DFT results

vdW-DF3-opt1 run on Cd2MgZn3S6 in Pm (remark: doubtful: it includes the strain energy of another functional's geometry) finished: alloy formation enthalpy from the R3m parent compounds CdZn2S3 and CdMg2S3 = 4.973 meV/atom